Calculated properties

crystal, system, theory, mean length of the stretching bonds [Å]
α-cristobalite SiO2(101) with a single-silanol density of 4.9 nm⁻², "band of the O-H stretch of weakly hydrogen-bonded OH bonded to Si (2 modes per cell) at the reacting site before the step O-HfCl3* + HCOOH → O-HfCl2(O2CH)* + HCl (earlier: HfCl4 binds at O-H and loses Cl as HCl), 1.6 nm² cell", rev-vdW-DF2, 0.974